DFT results

## a-In–Ga–Zn–O with cation ratio In:Ga:Zn = 4:2:3, O atom (bonded to 2 In, 1 Ga and 1 Zn; to 2 In, 2 Ga and 1 Zn without the defect; 2.35 Å from the defect) at an O vacancy (charge 0; the missing O was bonded to 2 In and 1 Ga; nearest metals Ga at 1.4 Å, In at 1.8 Å, In at 2.3 Å, Zn at 2.7 Å and Zn at 3.4 Å)
r2SCAN meta-GGA results
remark: not checked against measurements; a learned potential made the glass; with the core hole its sign may differ
initial-state ΔBE(O 1s) vs. the O mean in the defect-free film: -0.07 eV
O 1s binding energy shift in the initial-state approximation, relative to the same atom without the defect: 0.13 eV

## a-In–Ga–Zn–O with cation ratio In:Ga:Zn = 1:4:1, Zn atom (neighbours O at 1.90, 1.92, 2.00 and 2.23 Å; H at 1.76 Å; nearest metal Zn at 2.82 Å; 1.76 Å from the defect) at interstitial H (charge 0; as H on metal; nearest metals Zn at 1.7 Å, Zn at 1.8 Å, Ga at 2.9 Å, Ga at 3.0 Å and In at 3.1 Å)
r2SCAN meta-GGA results
remark: a learned potential made the glass; the structure isn't a minimum in HSE06; this form is never the stable one in HSE06
s-channel spin population in the atom's projector augmented-wave sphere: -0.010 electrons
p-orbital spin population in the atom's PAW sphere: 0.010 electrons
l = 2 spin population in the atom's PAW augmentation sphere: 0.063 electrons

## gas-phase dissociation SiCl3(OtBu)⁻ → SiCl2(OtBu) + Cl⁻
ωB97M-V//ωB97X-D3(BJ) results
remark: not checked against measurements
ΔE_diss(0 K): 1.54 eV

## ligand-elimination step MoI* + H* → Mo* + HI* on Mo(111)
harmonic transition-state theory on RPBE//rev-vdW-DF2 results
base-10 logarithm of the per-site forward rate constant in s⁻¹ at 200 °C and unit coverages: -13.1
base-10 logarithm of the per-site forward rate constant in s⁻¹ at 300 °C and unit coverages: -8.5
base-10 logarithm of the per-site forward rate constant in s⁻¹ at 400 °C and unit coverages: -5.3
log10 of the backward rate constant in site⁻¹ s⁻¹ at 300 °C and unit coverages: 11.5

## Cu₂O(100) with a bridging OH density of 5.6 nm⁻², as a model of the native oxide on Cu, H2O adsorbed on a full inhibitor layer of (dimethylamino)trimethylsilane (bound by SiMe3(NMe2) + H* → SiC3H9* + C2H7N; 2.8 per nm²), 1.43 nm² cell, gas at 10 Pa
transition-state theory on r²SCAN+rVV10 results
remark: this method missed its lab check on layers' densities and losses
log10(equilibrium coverage) of the molecularly adsorbed species at 250 °C, as a fraction of sites and with reactions neglected: -9.7

## interstitial O in amorphous In-Zn oxide (In:Zn = 1:3), at a site where it rests at charge 0 as a peroxide ion, with O bonded to Zn at 1.98 Å, In at 2.13 Å, and O bonded to Zn at 1.95 Å, Zn at 2.16 Å, Zn at 2.19 Å, Fermi level at the conduction band minimum, against ½O2
HISS results
remark: a learned potential made the glass; not checked against measurements, and a related check on crystals missed; a single hole may be bound too weakly; one site in one model
formation energy of the defect in the -1 charge state: -0.07 eV

## a-Ta₂O₅ (4.7 OH/nm²), full inhibitor layer of butylphosphonic acid (bound by BuPO3H2 + OH* → PC4H10O3* + H2O), 1.27 nm² cell, 4.7 molecules per nm²
r²SCAN+rVV10 results
remark: one patch of a glass that a learned potential made; sensitive to the site; the slab has a lower form
maximum gap diameter in the layer after loss of its most weakly bound molecule: 1.3 angstrom
A_vdW/A_surface, with A_vdW the area covered by the molecules' van der Waals spheres: 0.98
maximum gap diameter, d_max: 0.8 angstrom
mean height of the topmost atoms of the molecules above the surface: 6.4 angstrom

## the reaction CH3N(CH)CH2* → CH3N(C)CH2* + H* on Ni-terminated δ-Ni2Si(100) (axes b < a < c)
r²SCAN+rVV10//rev-vdW-DF2 results
remark: the same calculation in rev-vdW-DF2 missed its lab check
transition-state energy relative to the adsorbed reactant: 0.91 eV

## Pt₂Si (No. 139), platinum–silicon divacancy
r2SCAN meta-GGA results
remark: this method missed its lab check on diffusion in compounds; a lower path may exist
migration barrier along c: 1.39 eV
activation energy for diffusion along c (formation + migration), stoichiometric crystal at 300 °C: 3.71 eV
migration barrier along the c axis relative to the lowest metastable state on the path: 1.15 eV

## a-In–Ga–Zn–O with cation ratio In:Ga:Zn = 2:1:2, In atom (with a share of the trapped electrons; neighbours O at 2.09, 2.16, 2.26 and 2.30 Å; nearest metal Ga at 2.59 Å; 3.62 Å from the defect) at an O vacancy holding one H (charge -1; as H on metal; the missing O was bonded to 2 Ga and 1 Zn; nearest metals Zn at 1.7 Å, Ga at 1.8 Å, Ga at 2.6 Å, Zn at 2.9 Å and In at 3.2 Å)
HSE06 on r²SCAN geometries results
remark: such values missed their lab check, which had only other elements; a learned potential made the glass; it may ionize in a larger cell; metals trap two of the electrons, and in HSE06 such forms are almost never as stable as charge +1; includes a lasting rearrangement of the glass
¹¹⁵In quadrupolar coupling constant C_Q: 202 MHz
asymmetry parameter of the nuclear quadrupole interaction: 0.43

## gaseous Rh(hfac)(C2H4)2⁺, cation of: bis(ethylene)(hexafluoroacetylacetonato)rhodium
ωB97M-V//ωB97X-D3(BJ) results
ground-state 2S + 1 value: 2

## gas-phase reaction Cu(OMe) → CuH + HCHO
ωB97M(2)//PBE0-D3(BJ) results
remark: not checked against measurements
ΔH‡_298K for a single step: 106.6 kJ/mol